r²SCAN run on HfSiC2 (space group Cm, no. 8) (remark: doubtful: it includes the strain energy of another functional's geometry) finished: formation enthalpy = -0.21 eV per atom